First-principles data

compound	symmetry	case	method	shortest distance between two atoms [Å]
GaIn2Sb2As	Cm	-	PBE	2.495
NiPtGe2	P2_1/c	-	PBEsol	2.355
AgKO2	P2_1/c	-	PBEsol	2.016
MgZn3S3Se	Cm	-	PBEsol	2.310
ordered In0.8Al0.2N	C2/m	-	PBEsol	2.145
HfZrO4	P21	(001) surface, 10.6 Å film	PBE	1.948
ordered Cd0.5Zn0.5Se	Cm	-	PBEsol	2.430
ordered Sn0.5Si0.5O2	P2_1	-	PBE	1.619
Ga2Al3Sb5	C2	-	PBEsol	2.647
Zn4ScNaN4	P2/m	-	PBEsol	1.960
NiIrGe2	P2_1/m	-	PBEsol	2.391
ScInO3	C2/m	-	PBE	2.006
Sn3Cu2Au	C2/m	-	PBEsol	2.588
GaB2N2As	Cm	-	LDA	1.553
MnKS2	C2/c	-	PBE	2.188
In5AlAs6	Cm	-	PBEsol	2.479